{"formula": "pristine Mo(110)", "case": "band of the antisymmetric C-H stretch of CH3 bonded to Si (2 modes per cell) at the reacting site after the step SiHMe3 → SiMe3* + H*, cell area 1.1 nm²", "xc": "GGA-PBEsol", "remark": "the product may have lower forms", "⟨d⟩ of the stretching bonds [Å]": 1.102}
{"formula": "SiH3N(CH3)2(ads) → SiH2N(CH3)2(ads) + H(ads) on Mo3Si(110) (Si termination, Mo precoverage 17.7 nm⁻²)", "case": "surface cell area 1.35 nm²", "xc": "harmonic transition-state theory on r2SCAN+rVV10//rev-vdW-DF2", "remark": "the same calculation in rev-vdW-DF2 missed its lab check on clean surfaces' barriers; it may split as it lands; the saddle is mainly another motion than the bond's breaking; may be too fast, as any rise to the separated fragments isn't counted", "log10 of the forward rate constant in s⁻¹ at 200 °C": 9.4, "log10 of the forward rate constant in s⁻¹ at 300 °C": 10.0, "log10 of the forward rate constant in s⁻¹ at 400 °C": 10.4}
{"formula": "gas-phase reaction B(CH3)3 + SiH3N(CH3)2 → B(CH3)2(N(CH3)2) + SiH3CH3", "xc": "ωB97X-D3(BJ)", "change in entropy from reactants to products at 298 K and 1 bar [J/(mol K)]": -19.4, "ΔZPE_rxn [kJ mol⁻¹]": 5.9}
{"formula": "N2* dissociation to 2 N* on Pt(111)", "xc": "harmonic transition-state theory on rev-vdW-DF2", "remark": "this method missed its lab check on barriers", "log10 of the forward rate constant in s⁻¹ at 200 °C": -20.6, "log10 of the forward rate constant in s⁻¹ at 300 °C": -15.0, "log10 of the forward rate constant in s⁻¹ at 400 °C": -11.1, "log10 of the reverse rate constant in s⁻¹ at 300 °C, per site at unit coverages": -8.1, "log10 of the reactive sticking coefficient at 300 °C": -27.9}
{"formula": "TaBr5(ads) → TaBr4(ads) + Br(ads) on TaSi2(10-12) (Si termination, I precoverage 6.5 nm⁻²)", "case": "surface cell area 1.53 nm²", "xc": "harmonic transition-state theory on optB88-vdW//rev-vdW-DF2", "remark": "the same calculation in rev-vdW-DF2 missed its lab check on clean surfaces' barriers; the surface itself rearranges; an adsorbed state may be short-lived; the layer rearranges into a higher form than its reference, and a lower one may exist; the search may have missed a lower arrangement of the layer; only an estimate, as no saddle converged; may be too fast, as any rise to the separated fragments isn't counted", "log10 of the forward rate constant in s⁻¹ at 200 °C": -4.2, "log10 of the forward rate constant in s⁻¹ at 300 °C": -1.2, "log10 of the forward rate constant in s⁻¹ at 400 °C": 0.9}
{"formula": "AlN", "case": "defect pair of a Zn-for-Al substitution and a Ti-for-Al substitution, charge -1, spin 1/2, about Cs symmetry, nucleus: Al with 4 N at 1.85 to 1.90 Å, 3.19 Å from the atom with the most spin, mean of 2 alike", "xc": "r2SCAN on HSE06 geometries", "remark": "the sign means little, as η is near 1", "²⁷Al quadrupolar coupling constant [MHz]": 2.22}
{"formula": "HfZrO4", "sg": "Pc", "case": "La on Zr's site next to Sc on Hf's site, polar orthorhombic phase, Hf and Zr in alternate (001) planes, charge -1, spin 1/2, about C1 symmetry, nucleus: Zr with 7 O at 2.03 to 2.28 Å, 2.09 Å from the atom with the most spin", "xc": "DD-PBE0 on HSE06 geometries", "remark": "this charge is never the stable one; the isotropic part lacks core polarization", "Zr-91 spin-dipolar hyperfine constant A_dip (A∥ = A_iso + 2A_dip) [MHz]": -0.56}
{"formula": "Ga on As's site near the interface of pseudomorphic Al0.25Ga0.75As on GaAs(001)", "case": "0.9 Å into the GaAs from interface 1, at a site bonded to 4 Ga", "xc": "HSE06 hybrid DFT", "remark": "one site in one model; not converged with the cell's size; this method missed its lab check; includes rebonding", "ET,vert(+1→0) − EV(GaAs) [eV]": 0.22, "Franck-Condon shift in the final state of the +1 → 0 charge transition [eV]": 0.19, "mass-weighted displacement ΔQ between charge states +1 and 0 [amu^½ Å]": 5.0}
{"formula": "amorphous Al2O3 film on amorphous InGaZn4O7", "case": "O atom (bonded to 1 H at 0.96 Å, 1 Al at 1.90 Å and 1 In at 2.26 Å; bonded to the added H; 1.2 Å into the amorphous Al2O3 from the interface) at an O vacancy with added 2 H (charge +2; 0.1 Å into the amorphous Al2O3 from the interface) in a stack", "xc": "PBEsol ΔSCF on HSE06 geometries", "remark": "atoms' shifts narrowly missed their lab check; one small model of the interface; includes a wider rearrangement of the stack; atoms move off their sites", "core-level shift (CLS) of O 1s from its mean binding energy inside the pristine (defect-free) amorphous Al2O3 [eV]": 1.32, "O 1s core-level shift in the initial-state approximation, relative to the average for atoms inside the amorphous Al2O3 in the absence of the defect [eV]": 1.53, "final-state shift ΔEFS(O 1s) vs. the mean line inside a-Al2O3 without the defect [eV]": -0.21}
{"formula": "Ta at the Σ9 (114)[1-10] symmetric tilt grain boundary in fcc Cu", "case": "most stable site, one solute atom per 1.08 nm²", "xc": "r2SCAN meta-GGA", "nearest Cu neighbour distance from the Ta solute [Å]": 2.59, "QTAIM charge of the Ta solute [e]": 1.21, "Voronoi volume of the Ta solute [Å3]": 13.3}
{"formula": "AlN:Y (P63mc, [Y] = 1.3×10²¹ cm⁻³, 2.78% of Al sites)", "case": "periodic dopants in charge state q = 0, undoped lattice parameters from r2SCAN", "xc": "r2SCAN meta-GGA", "remark": "not checked against measurements", "average linear lattice expansion if the cell were free to relax [%]": 0.584, "(c − c₀)/c₀ expected on cell optimisation [%]": 0.451, "lattice strain perpendicular to the c axis upon cell relaxation [%]": 0.650, "dopant-induced linear strain normalized to dopant density [Å3]": 4.37, "calculated bandgap shift caused solely by the dopants' lattice strain [eV]": -0.171}
{"formula": "bare InP(110) following hydrogen adsorption, 10.9 × 10¹⁴ cm⁻² H added", "case": "1.47 nm² surface cell", "xc": "HSE06//r2SCAN+rVV10", "remark": "a rebuilt layer, which a real surface needn't reach; r2SCAN+rVV10 missed its lab check on level shifts", "valence-band maximum (VBM) of the upper half-slab on the absolute vacuum scale [eV]": -4.88, "conduction band minimum of the slab's upper half relative to vacuum [eV]": -2.44}
{"formula": "GaN", "case": "defect pair of a Fe-for-Ga substitution and a Be-for-Ga substitution, charge -1, spin 5/2, about C1 symmetry, nucleus: Ga with 4 N at 1.95 Å, 3.17 Å from the atom with the most spin", "xc": "HSE06 hybrid DFT", "e²qQ/h for ⁶⁹Ga [MHz]": 2.40, "η_EFG": 0.56, "spin-up minus spin-down electron count in the atom's Voronoi cell [electrons]": 0.008, "integrated s spin density inside the atomic PAW sphere [electrons]": 0.002, "p-orbital spin population in the atom's PAW sphere [electrons]": 0.004, "d contribution to the site's PAW-sphere spin magnetisation [electrons]": 0.003}
{"formula": "α-cristobalite SiO2(101) slab bearing 4.9 single silanols (≡Si-OH) per square nanometer of surface", "case": "band of the antisymmetric C-H stretch of CH3 bonded to N (the lower in wavenumber of 2 such; 6 modes per cell) at the reacting site after the step Hf-O-H* + Hf(NMe2)4 → Hf-O-Hf(NMe2)3* + HNMe2 (earlier: HfCl4 binds at O-H and loses Cl as HCl, then H2O replaces the grafted group's Cl with OH, releasing HCl (three times)), cell area 1.6 nm²", "xc": "r2SCAN+rVV10", "remark": "the product may have lower forms", "⟨d⟩ of the stretching bonds [Å]": 1.101, "Cartesian force constant of the bonded pair projected onto the bond axis [eV/Å²]": 27.5}
{"formula": "InAs", "case": "interstitial Zn atom, q = +2, without phonon-carrier scattering", "xc": "HSE06 (partly with r2SCAN force constants) + T-matrix and Boltzmann transport", "remark": "the same calculation in r2SCAN missed its lab check on dopants that give free carriers; the defect's scattering is probably a little low", "n_defect for a 10% reduction in κL at 300 K [cm⁻³]": 9.9e+18, "n_defect for a 50% reduction in κL at 300 K [cm⁻³]": 1.9e+20}
{"formula": "CoSi2", "sg": "Fm-3m, #225", "case": "hydrogen trapped by the cobalt vacancy, H at a site neighboring 2 Si", "xc": "r2SCAN meta-GGA", "remark": "not checked against measurements", "ZPE-uncorrected E_bind(H_i–vacancy) with attraction taken as positive [eV]": 0.40, "vacancy trapping energy of interstitial hydrogen with zero-point correction (positive when trapping is favorable) [eV]": 0.45}
{"formula": "ordered Ga0.75Al0.25P", "sg": "P-43m, #215", "case": "Hf-for-Al substitution, atomically ordered alloy", "xc": "DD-RSH-CAM", "Hf–P nearest-neighbour bond length for charge +1 [Å]": 2.51, "distance of the Hf atom from the lattice site, charge +1 [Å]": 0.02, "Hf–P nearest-neighbour bond length for charge 0 [Å]": 2.50, "distance of the Hf atom from the lattice site, charge 0 [Å]": 0.01, "Hf–P nearest-neighbour bond length for charge -1 [Å]": 2.50, "distance of the Hf atom from the lattice site, charge -1 [Å]": 0.02}
{"formula": "O vacancy in the interface region of SiO2 on relaxed Si0.75Ge0.25(001)", "case": "at a depth of 0.0 Å in amorphous SiO2 from interface 1, 2-fold coordinated by Si", "xc": "r2SCAN meta-GGA", "remark": "one site in one model; shallow levels aren't counted", "lowest-energy charge state over the entire Si0.75Ge0.25 bandgap [e]": 0.00}
{"formula": "hafnon (HfSiO4)", "case": "oxygen divacancy, charge +2, atom: Si with 2 O at 1.61 Å, 1.6 Å from the defect", "xc": "PBEsol ΔSCF on r2SCAN geometries", "remark": "such values missed their lab check; the frozen core may make Si's shifts 10 to 20% too large", "Si 2p core-level shift relative to the perfect crystal [eV]": 0.48}
{"formula": "Ca and Sn co-doped wurtzite GaN (4.17% and 4.17% of cation sites, respectively)", "case": "zero pressure, one Ga44Ca2Sn2N48 SQS", "xc": "DFT-LDA", "remark": "not checked against measurements", "static dielectric constant perpendicular to c at fixed strain": 10.08, "c-axis static dielectric constant, strain-clamped": 11.19}
{"formula": "O vacancy with one H inside, in amorphous SnZnO (cation ratio Sn:Zn = 1:1)", "xc": "HISS", "remark": "a learned potential made the glass; not checked against measurements", "σ over sites of the H insertion energy per atom, from H2 gas into the vacancy, empty charge state 0, filled charge state +1, EF = CBM [eV]": 0.46, "σ over sites of the H insertion energy per atom, from H2 gas into the vacancy, empty charge state +2, filled charge state +1, EF = CBM [eV]": 0.37}
{"formula": "H-terminated Si0.5Ge0.5(100)-(2×1) (one H per dimer atom)", "case": "Al atom (in AlCl2; bonded to 2 Cl, and to Si of the surface) of the adsorbed product of the step Si-H* + AlCl3 → Si-AlCl2* + HCl, at a coverage of 0.82/nm²", "xc": "PBEsol ΔSCF on r2SCAN+rVV10 geometries", "remark": "its lab check passed, but had no case like this; one random arrangement of the alloy; its calibration, in a metal, may not carry over; the product may have lower forms", "binding energy Eb of the aluminum 2p3/2 level with respect to the vacuum level of the surface without adsorbates (calibrated to one measured line) [eV]": 79.10}
{"formula": "a free-standing (0001) film of 7 cation layers cut from wurtzite (P63mc) ZnO", "case": "2×2 cell, with 2 × (OH⁻ added on the positive face and H⁺ added on the negative face), doped with 2 N for O and 1 O vacancy per 36 Å² cell, dopants in the outermost cation layer at the polarization's positive face", "xc": "PBEsol on r2SCAN+rVV10 geometries", "remark": "not checked against measurements", "E_sol (NH3 in, H2O out) [eV per N]": 0.894}
{"formula": "ABC-type thermal ALD of Rh on Rh(211) with Rh(acac)(cod) (A), O2 (B) and H2 (C)", "case": "doses: 10 Pa for 2 s then 100 Pa for 10 s then 100 Pa for 10 s, with 5 s purges, acac: acetylacetonate, cod: 1,5-cyclooctadiene", "xc": "a mean-field microkinetic model on optB88-vdW//rev-vdW-DF2 (worse than guessing on published processes)", "remark": "this model missed its lab check; every site acts as a step edge in the model; the precursor already loosens a ligand as it lands; the model has no sink for the precursor's carbon, so any that stays limits growth; no sign that the precursor is stable; saturation is unsure, as dense layers rebuild the surface", "atomic layer deposition window, upper temperature (scanned 50–400 °C) [°C]": 400}
{"formula": "clean tantalum (110) surface", "case": "ordered monolayer of the carboxylic acid C7H6O2 (R-COOH → RCOO* + ½ H2, R = phenyl), 4.35 molecules/nm², 2 per cell", "xc": "rev-vdW-DF2", "remark": "this kind of calculation missed its lab check; such changes were mostly too negative; a carboxylate has bent over, and binds through its carbon too", "Φ_coated − Φ_uncoated [eV]": -1.16}
{"formula": "ZnInGaO4", "sg": "R3m, #160", "case": "Ba-for-In substitution, ordered approximant, net defect charge -1 e, 1×10²⁶ defects/m³, e-ph scattering omitted", "xc": "r2SCAN + T-matrix and Boltzmann transport", "remark": "this method missed its lab check on dopants that give free carriers; the defect's scattering is probably a little low; the real, disordered material conducts heat much less well", "κL (⊥ c, 300 K) [W/(m·K)]": 21.9, "lattice thermal conductivity along the c axis at 300 K [W/(m·K)]": 14.9}
{"formula": "bare monoclinic HfO2(-111)", "case": "C atom (in C4H10Ga; bonded to 3 H and C; 2.2 Å above the adsorbate-free surface's top heavy atom) of the adsorbed product of the step GaEt3 → GaEt2* + Et*, coverage 0.76 per nm²", "xc": "r2SCAN ΔSCF on r2SCAN+rVV10 geometries", "remark": "its lab check passed, but had no case like this; the product may have lower forms", "binding energy Eb of the carbon 1s level with respect to the vacuum level of the surface without adsorbates (calibrated to one measured line) [eV]": 289.68}
{"formula": "reaction Sc(MeCp)3* → Sc(cyclo[C(CH2)CHCHCHCH])(MeCp)2* + H* on Sc/Si-terminated ScSi(010) (axes c < a < b)", "xc": "harmonic transition-state theory on optB88-vdW//rev-vdW-DF2", "remark": "the same calculation in rev-vdW-DF2 missed its lab check on barriers; an adsorbed state has a lower form, perhaps behind a barrier", "log10 of the forward rate constant in s⁻¹ at 200 °C": 4.4, "log10 of the forward rate constant in s⁻¹ at 300 °C": 5.9, "log10 of the forward rate constant in s⁻¹ at 400 °C": 6.9}
{"formula": "substitutional Na on the Ir site in amorphous Ir45Ta55", "case": "site-averaged", "xc": "r2SCAN meta-GGA", "remark": "not checked against measurements; a learned potential made the glass; only 2 sites gave a value; sites were chosen for an easy hop of the host's atom", "dopant–vacancy pair binding energy, adjacent Ir vacancy, positive if attractive [eV]": 0.04}
{"formula": "bare β-Ga2O3(010)", "case": "F atom (in C4F5; bonded to C; F-C 1.39 Å; one of 4 alike) of reacted hexafluorobutadiene (split into F (on Ga) and C4F5 (on Ga and O)), coverage 0.73 per nm²", "xc": "PBEsol ΔSCF on r2SCAN+rVV10 geometries", "remark": "not checked against measurements; the surface is metastable, as it has a lower form; other products may be lower", "core-level F 1s binding-energy shift (relative to F bonded to C in gaseous C4F6, a weighted mean over 6 such atoms) [eV]": -2.35}
{"formula": "sphalerite (ZnS)", "case": "defect pair of a S vacancy defect and a Na-for-Zn substitution, charge -1, atom: Zn with 3 S at 2.36 to 2.45 Å, 2 Zn at 3.00 Å and 1 Na at 3.15 Å, 1.9 Å from the defect", "xc": "r2SCAN meta-GGA", "ground-state Bader charge of Zn [e]": 0.60, "defect-induced change in the Bader charge on zinc [e]": -0.34}
{"formula": "a Si dangling bond (backed by three C) near the interface of Al2O3 on 4H-SiC(0001)", "case": "0.8 Å into the 4H-SiC from interface 1, the Si face, (0001), of 4H-SiC against Al2O3, total charge 0, reaction: Si• + HCl → Si-Cl + H", "xc": "HSE06 hybrid DFT", "remark": "one path at one site in one model; the path dips below its end; not checked against measurements", "formation energy of the final state from the neutral dangling bond and gas-phase HCl [eV]": 0.50}